DFT results

formula; symmetry; theory; result; measured
cesium tin telluride (CsSnTe2); C2/m; HSE06; calculated minimum direct energy gap 1.26 eV; -
strontium magnesium antimonide (Sr3Mg3Sb4); I-43d; HSE06; "calculated minimum direct energy gap 1.36 eV; calculated band gap with SOC 1.17 eV"; -
phenacite-type Zn2GeO4; -; HSE06; "calculated minimum direct energy gap 4.05 eV; calculated band gap with SOC 4.04 eV; volumetric mass density 4.72 g cm⁻³; E_hull (compound itself excluded from the hull) -47 meV per atom"; band gap 4.6 eV (willemite), density 4.82 g/cm³ (hexagonal)
Ga3Ge2As3; I213; HSE06; calculated minimum direct energy gap 0.47 eV; -